Al2InGaSe4 [I222] / PET-OMat-S (machine-learned potential) (remark: doubtful: the cell and its end members may not have kept one structure) / mixing enthalpy with respect to I-42m In3GaSe4 and I-42m Al3GaSe4: -67.95 meV per atom